Calculated properties

- Al6Ta in I4/mmm, (101) face, 8.4 Å thick film: LDA (remark: doubtful: it includes the strain energy of another functional's geometry) γ_surf 1.5 J/m2
- SnZn2SiAs4 in I-42m, (100) face, 8.5 Å thick film: HSE06 γ_surf 0.8 J/m2
- Ni2Nb2GeSi in Pmc2_1, (010) face, 14.2 Å thick film: MACE-MPA-0 (machine-learned potential) γ_surf 2.1 J/m2
- BaRh2Sb in R-3m, (10-10) surface, 7.8 Å film: PBEsol γ_surf 1.1 J/m2
- InCuSc in P-62m, (10-10) face, 12.7 Å thick film: LDA (remark: doubtful: it includes the strain energy of another functional's geometry) γ_surf 1.9 J/m2
- BiSnCuAu in P3m1, (11-20) face, 8.7 Å thick film: r2SCAN γ_surf 0.6 J/m2
- Al2Ni2Y in I4/mmm, (100) face, 3.9 Å thick film: r2SCAN γ_surf 1.7 J/m2
- Sn2Pb3SeTe4 in Imm2, (010) face, 12.6 Å thick film: CHGNet 0.3.0 (machine-learned potential) γ_surf 0.1 J/m2
- AlInSe2 in Cc, (010) face, 4.3 Å thick film: BEEF-vdW (remark: doubtful: it includes the strain energy of another functional's geometry) γ_surf 0.3 J/m2
- CrW2V5 in I4/mmm, (100) face, 4.2 Å thick film: HSE06 (remark: doubtful: it includes the strain energy of another functional's geometry) γ_surf 3.1 J/m2
- Ba2Au6AgZn in C2/m, (010) surface, 6.9 Å film: r2SCAN γ_surf 0.6 J/m2
- Al5Ni3Pt2 in P4/mmm, (101) face, 11.6 Å thick film: r²SCAN+rVV10 γ_surf 2.5 J/m2
- W3Ti in Immm, (010) face, 8.9 Å thick film: SevenNet-0 (machine-learned potential) γ_surf 3.0 J/m2
- CdAuKS2 in P2/c, (010) face, 21.4 Å thick film: vdW-DF-C09 γ_surf 0.7 J/m2
- TiTaW2 in F-43m, (110) surface, 11.2 Å film: HSE06 (remark: doubtful: it includes the strain energy of another functional's geometry) γ_surf 2.8 J/m2
- Ti6GaC in R-3, (11-20) surface, 3.9 Å film: PET-OMat-S (machine-learned potential) γ_surf 1.8 J/m2